Formula & Space group & System & Functional & Result \\
\hline
Nb4Ta3N7 & Amm2 & oxygen incorporated on the nitrogen sublattice (O_N) (site 1 of 7), O doping level: 14.3% & HSE06 & density of states within about 0.4 eV of the Fermi level 0.133 states/eV per atom \\
Ni12W2Re & I4/m & - & r2SCAN & density of states within about 0.4 eV of the Fermi level 0.937 states/eV per atom; energy of mixing from ReNi4 and WNi4 in the I4/m structure -2.287 meV/atom \\
W3Ta2S10 & P1 & oxygen incorporated on the sulfur sublattice (O_S) (site 10 of 10), 1-in-20 replacement & HSE06+D3(BJ) & density of states within about 0.4 eV of the Fermi level 0.182 states/eV per atom \\
Mg3Y3PdCuAl & P3 & neutral Mg vacancy, 27-atom cell & PBEsol & density of states within about 0.4 eV of the Fermi level 0.768 states/eV per atom \\
H-phase AlTi2C & - & molybdenum incorporated on the aluminum sublattice (Mo_Al), 1-in-8 replacement & r2SCAN & density of states within about 0.4 eV of the Fermi level 0.514 states/eV per atom \\
Cu8In6Sn6BiSb3 & Pm & - & PBEsol & density of states within about 0.4 eV of the Fermi level 0.372 states/eV per atom; energy of mixing from Cu4In3Sn3Sb2 and Cu4In3Sn3Bi2 in the R3m structure 0.908 meV/atom \\
Rh14FeCr & P4/mmm & neutral iron-on-rhodium antisite (Fe_Rh) (site 2 of 5), 32-site supercell & PBEsol & density of states within about 0.4 eV of the Fermi level 1.202 states/eV per atom; spin polarisation near the Fermi level 9.16 %; net spin moment of the cell 10.56 μB; largest spin moment on one atom 2.936 μB \\
LaMg4Ca3 & P4/mmm & neutral calcium-site vacancy (V_Ca) (site 1 of 2), 32-site supercell & PBEsol & density of states within about 0.4 eV of the Fermi level 0.965 states/eV per atom \\
Rh2YLaGe4 & C2/m & - & r2SCAN & density of states within about 0.4 eV of the Fermi level 0.393 states/eV per atom \\
Ir2La & Fd-3m & - & LDA & density of states within about 0.4 eV of the Fermi level 0.731 states/eV per atom \\
SnFe3Ta2 & P63/mmc & gallium incorporated on the tin sublattice (Ga_Sn), 1-in-6 replacement & r2SCAN & density of states within about 0.4 eV of the Fermi level 0.747 states/eV per atom; spin polarisation near the Fermi level 44.01 %; net spin moment of the cell 37 μB; largest spin moment on one atom 2.341 μB \\
famatinite-type Cu3SbSe4 & - & - & PBEsol & density of states within about 0.4 eV of the Fermi level 0.385 states/eV per atom \\
Mo2W3Ta3 & Amm2 & neutral molybdenum-on-tantalum antisite (Mo_Ta) (next to 2 Mo, 2 Ta and 4 W), 32-site supercell & r2SCAN & density of states within about 0.4 eV of the Fermi level 0.514 states/eV per atom \\
NiCo2FeB4 & Pm & aluminum incorporated on the boron sublattice (Al_B) (site 3 of 4), 1-in-16 replacement & PBEsol & density of states within about 0.4 eV of the Fermi level 0.374 states/eV per atom \\
GaTa4Te4Se4 & F-43m & - & PBEsol & density of states within about 0.4 eV of the Fermi level 0.583 states/eV per atom \\
Ca5Au2 & C2/c & - & TASK & density of states within about 0.4 eV of the Fermi level 0.717 states/eV per atom \\